DFT results

Calculations on an Er atom occupying a Si lattice site (ErSi) in α-Si<sub>3</sub>N<sub>4</sub> (6c site, 4-fold coordinated by nitrogen, average site–N distance 1.74 Å) with DD-RSH-CAM (remark: this charge state isn't settled) yield a distance from the Er atom to its nearest neighbour, N (charge -3) of 2.10 Å, a displacement of the Er atom from the lattice site (charge -3) of 0.23 Å, a distance from the Er atom to its nearest neighbour, N (charge -5) of 2.11 Å and a displacement of the Er atom from the lattice site (charge -5) of 0.40 Å.